[DLPNO-CCSD(T)/CBS//B3LYP-D4 plus ωB97M-V/SMD solvation] Si–N scission by HF(aq) at Si(NH2)2-NH in cyclo-Si(NH2)2NH(SiH2NH) (Si3N4 cluster model), 3 additional explicit water molecules, 1 M etchant, associative mechanism (remark: this method missed its lab check; probably overstates the barrier, as another protonated group would leave first; ωB97M-V's Si-N barriers are far below those from measured etch rates): Gibbs energy barrier at 25 °C (largest rise from the reactants or any minimum reached first) = 25.5 kJ/mol, log10 of the Eyring rate per bond in s⁻¹ (25 °C, 1 mol/L of etchant) = 8.3
[PBEsol on rescaled r²SCAN geometries] Al3Sc (No. 221), He trapped at a vacancy of Al, He coordinated by 8 Al and 4 Sc (remark: not checked against measurements): binding energy of interstitial He to the vacancy (positive if they attract, without zero-point energy) = 1.54 eV, binding energy of interstitial He to the vacancy (positive if they attract, with zero-point energy from r2SCAN) = 1.58 eV